argutite (GeO2), As at the Ge position paired with As at the Ge position (As_{Ge}–As_{Ge}), lowest-energy structure taken separately for each charge | DFT (r2SCAN) (remark: the pair may not be bound; its two charges lie on unlike sites or axes; not checked against measurements) | transition level above valence band (+2/0): 2.19 eV | pressure coefficient of the transition level's height above the valence band (+2/0): 31 meV/GPa | pressure coefficient of the transition level's depth below the conduction band (+2/0): 21 meV/GPa
ordered Mg0.125Zn0.875Se (F-43m), Bi at the Zn position (Bi_{Zn}), alloy with ordered site occupancy, 4b crystallographic site with 4 adjacent selenium atoms, 2.47 Å away on average | hybrid DFT (HSE06) (remark: spin-orbit coupling matters here, and is left out; the host's gap may be too narrow) | transition level above valence band (+1/0): 2.12 eV | transition level below conduction band (+1/0): 0.37 eV
cubic Y2O3 (Ia-3), vanadium (V, which isn't a vacancy) on Y's site, on the Y site with 6 O neighbours at a mean 2.28 Å, net spin 0 μB at charge +2 and 1 μB at charge +1 | hybrid DFT (HSE06) | transition level above valence band (+2/+1): 1.99 eV | transition level below conduction band (+2/+1): 3.67 eV
Al7BN8 (Cm), W interstitial defect (W_{i}), chemically ordered alloy | DD-RSH-CAM (remark: a lower state may be missing; spin-orbit coupling matters here, and is left out; less sure for a partly filled d or f shell; a charge may not be stable; the carriers may be the host's own; this method missed its lab check) | transition level above valence band (-1/-2): 5.17 eV | transition level below conduction band (-1/-2): 0.72 eV
S on Se's site beside a vacancy of Se across the layer in free-standing monolayer 2H-WSe2 | hybrid DFT (HSE06) (remark: such values missed their lab check) | transition level above valence band (0/-1): 1.71 eV | transition level below conduction band (0/-1): 0.36 eV | transition level relative to the vacuum level (0/-1): -3.76 eV
4H-SiC, B at the C position paired with a Si monovacancy (B_{C}–V_{Si}), hexagonal C site plus cubic (k) Si site, M(q = -2) = 1 μ_B, M(q = -3) = 0 μ_B | DD-r²SCAN (remark: the same atoms are lower as another defect) | transition level above valence band (-2/-3): 2.82 eV | transition level below conduction band (-2/-3): 0.68 eV
monoclinic HfO2 (P21/c), Si at the Hf position paired with W at the Hf position (Si_{Hf}–W_{Hf}), spin state with total moment 0 μB for defect charge +2 and 1 μB for defect charge +1 | DD-r²SCAN | transition level above valence band (+2/+1): 3.50 eV | transition level below conduction band (+2/+1): 3.08 eV
ZnTe, Al at the Zn position paired with a H interstitial defect (Al_{Zn}–H_{i}), lowest-energy structure taken separately for each charge | DFT (r2SCAN) (remark: the pair may not be bound; not checked against measurements) | transition level above valence band (+2/0): 0.15 eV | pressure coefficient of the transition level's height above the valence band (+2/0): -71 meV/GPa | pressure coefficient of the transition level's depth below the conduction band (+2/0): 172 meV/GPa
an extra Ni atom in amorphous La2O3, mean over cells' lowest sites | DD-PBE0 on r²SCAN geometries (remark: not checked against measurements; a learned potential made the glass; charge or spin leaves the guest in some cells) | transition level above valence band (+1/0): 3.73 eV
an extra Rh atom in amorphous GeS2, mean over cells' lowest sites | DD-PBE0 on r²SCAN geometries (remark: not checked against measurements; a learned potential made the glass; the guest binds to a flaw of the glass in some cells) | transition level above valence band (+1/0): 1.18 eV | transition level above valence band (0/-1): 1.42 eV
ZnO, oxygen–zinc divacancy (V_{O}–V_{Zn}), spin state with total moment 1 μB for defect charge +1 and 0 μB for defect charge 0 | hybrid DFT (HSE06) | transition level above valence band (+1/0): 0.45 eV | transition level below conduction band (+1/0): 2.10 eV
α-quartz SiO2, Ga at the Si position paired with N at the O position (Ga_{Si}–N_{O}), lowest-energy structure taken separately for each charge | DD-r²SCAN (remark: not checked against measurements) | transition level above valence band (0/-1): 4.78 eV | pressure coefficient of the transition level's height above the valence band (0/-1): -12 meV/GPa | pressure coefficient of the transition level's depth below the conduction band (0/-1): 141 meV/GPa
MgO (Fm-3m), C on O's site, net spin 0 μB at charge +4 and 1 μB at charge +3 | hybrid DFT (HSE06) (remark: it has rearranged away from the named sites; one charge is never the lowest (negative U); an unsure charge correction) | transition level above valence band (+4/+3): 2.21 eV | transition level below conduction band (+4/+3): 4.33 eV
Fe atom inserted into amorphous Si3N4, cell average, taking the minimum-energy configuration from each cell | DFT (r2SCAN) (remark: not checked against measurements; a learned potential made the glass; the guest binds to a flaw of the glass in some cells) | transition level above valence band (+2/+1): 1.26 eV
rhombohedral BaTiO3, Pd at the Ti position (Pd_{Ti}) | DD-RSH-CAM (remark: less sure for a partly filled d or f shell) | transition level above valence band (0/-2): 2.02 eV | transition level below conduction band (0/-2): 3.17 eV
GaAl7N8 (Cm), interstitial Pd, an ordered alloy | r²SCAN with HSE06 band edges (remark: a lower state may be missing; less sure for a partly filled d or f shell; an unsure finite-size correction; the host's gap may be too narrow) | transition level above valence band (+3/+2): 0.47 eV | transition level below conduction band (+3/+2): 4.76 eV | transition level above valence band (+2/+1): 1.51 eV | transition level below conduction band (+2/+1): 3.72 eV
wurtzite GaN (P63mc), F on N's site next to Sn on Ga's site, in its lowest form at each charge | DD-r²SCAN (remark: the pair may not be bound; its two charges lie on unlike sites or axes; not checked against measurements) | transition level above valence band (+3/+1): 1.46 eV | pressure coefficient of the transition level's height above the valence band (+3/+1): -11 meV/GPa | pressure coefficient of the transition level's depth below the conduction band (+3/+1): 48 meV/GPa
ordered AlSb0.5As0.5 (P-4m2), I at the As position (I_{As}), chemically ordered alloy | r²SCAN+rVV10 with HSE06 band edges + a hydrogenic model with r²SCAN's band mass (remark: spin-orbit coupling matters here, and is left out) | transition level above valence band (+2/+1): 1.24 eV | transition level below conduction band (+2/+1): 0.10 eV | transition level above valence band (+1/0): 1.31 eV | transition level below conduction band (+1/0): 0.02 eV
luzonite-type Ga0.75Al0.25As, Be at the Al position (Be_{Al}), chemically ordered alloy | DD-RSH-CAM + a hydrogenic model with r²SCAN's band mass (remark: this method missed its lab check) | transition level above valence band (0/-1): 0.04 eV | transition level below conduction band (0/-1): 1.85 eV
HfSiO4 (I41/amd), B on Si's site next to Si on Hf's site, in its lowest form at each charge | DFT (r2SCAN) (remark: the pair may not be bound; its two charges lie on unlike sites or axes; not checked against measurements) | transition level above valence band (-2/-3): 5.49 eV | pressure coefficient of the transition level's height above the valence band (-2/-3): 55 meV/GPa | pressure coefficient of the transition level's depth below the conduction band (-2/-3): -30 meV/GPa
single extra Mo atom in B- and P-containing silicate glass (BPSG) with 3 B and 2 P per 14 Si, cell average, taking the minimum-energy configuration from each cell | r²SCAN+rVV10 on r²SCAN geometries (remark: not checked against measurements; the glass is a bond-switching model) | transition level above valence band (+3/+2): 0.23 eV | transition level above valence band (+2/+1): 2.28 eV | transition level above valence band (+1/0): 2.36 eV
Sb atom inserted into amorphous Si3N4, cell average, taking the minimum-energy configuration from each cell | DD-PBE0 on r²SCAN geometries (remark: not checked against measurements; a learned potential made the glass; charge or spin leaves the guest in some cells; the guest binds to a flaw of the glass in some cells) | transition level above valence band (+1/0): 2.62 eV
HfZrO4 (Pc), Ge on Hf's site, net spin 1 μB at charge +1 and 0 μB at charge 0 | hybrid DFT (HSE06) (remark: the host itself traps this carrier about as well) | transition level above valence band (+1/0): 0.68 eV | transition level below conduction band (+1/0): 4.94 eV
MgAl2O4 spinel (Fd-3m), Bi at the Mg position (Bi_{Mg}) | G₀W₀@r²SCAN + r²SCAN relaxation energies (remark: spin-orbit coupling matters here, and is left out; the host's gap may be too narrow; not converged with the cell's size; not checked against measurements) | transition level above valence band (+2/+1): 2.18 eV | transition level above valence band (+1/0): 6.70 eV | transition level above valence band (0/-1): 7.34 eV